Simulation summary

formula & symmetry & theory & bulk modulus B_0 [GPa] \\
\hline
scheelite-type CaZnF₄ & - & DFT-r2SCAN & 78 \\
Gd2HgO4 & P-3m1 & DFT-r2SCAN & 116 \\
Sc-Sn compound Sc₄Sn₃ & I-43d, no. 220 & r2SCAN+rVV10 & 76 \\
arupite (Ni₃(PO₄)₂·8H₂O) & - & r2SCAN+U+rVV10 & 58 \\
BiRuTe & P21/c & r2SCAN+rVV10 & 109 \\
LaHg5 & P-62m & DFT-r2SCAN & 51 \\
Ag₂CdGeTeS₃ & Cm, no. 8 & r2SCAN+rVV10 & 53 \\
Bi₈VSi₇O₂₈ & P1, no. 1 & DFT-r2SCAN & 68 \\
zirconium nitride (Zr₃N₂) & R-3c, no. 167 & DFT-PBEsol & 212 \\
Mg-Ag-Al compound Mg₂Ag₅Al & P4/mmm, no. 123 & DFT (LDA) & 106 \\
Mn₂₄SnSi₇O₃₂F₁₆ & Cm, no. 8 & r2SCAN+U & 114 \\
CaGe₂O₅ & P-1, no. 2 & r2SCAN+rVV10 & 143 \\
Sm2(SeO3)3 & P-1 & r2SCAN+D4 & 45 \\
Cs₈Cd₇In₈MoF₄₈ & Cm, no. 8 & DFT-r2SCAN & 33 \\
gadolinium scandium ruthenium oxide (Gd₇Sc₈RuO₁₆) & Pm, no. 6 & DFT-r2SCAN & 108 \\
Ba₂SiTe₄ & P2₁/m, no. 11 & r2SCAN+rVV10 & 26 \\
hafnium gallium carbide (Hf₃Ga₃C₅) & P6₃/mmc, no. 194 & DFT-r2SCAN & 198 \\
Rh-Ir compound RhIr₇ & Fm-3m, no. 225 & DFT-r2SCAN & 367 \\
MnCu₃Si₈P₁₂ & P1, no. 1 & DFT-r2SCAN & 99 \\
NaCaMgAlSi₄O₁₂ & C2, no. 5 & r2SCAN+rVV10 & 133 \\
BiCuSb₁₄Te₂₄ & Cm, no. 8 & r2SCAN+rVV10 & 32 \\
RhInSb & F-43m & r2SCAN+rVV10 & 118 \\
zinc vanadium oxide (ZnV₂O₄) & I4₁/a, no. 88 & r2SCAN+U & 188 \\
Cd2SiCAs4 & I-4 & r2SCAN+rVV10 & 79 \\
TiSi2-type titanium digermanide & - & DFT-PBEsol & 126 \\
zirconium titanium gallium carbide (Zr₂Ti₂GaC₃) & P6₃/mmc, no. 194 & DFT-r2SCAN & 172 \\
Y₄SbS₂ & Cmcm, no. 63 & r2SCAN+rVV10 & 84 \\
ordered Ta₀.₅Nb₂.₅C₂ & C2/m, no. 12 & r2SCAN+rVV10 & 256 \\
yttrium zirconium phosphide (YZr₂₆P₂₇) & Fm-3m, no. 225 & DFT-r2SCAN & 139 \\
La₄FeSi₅O₁₈ & Pm, no. 6 & DFT-r2SCAN & 61 \\
erbium tantalum oxide (ErTa₃O₉) & P2₁/m, no. 11 & DFT-r2SCAN & 154 \\
Fe-Ag compound Fe₄Ag & Fmmm, no. 69 & DFT-r2SCAN & 150 \\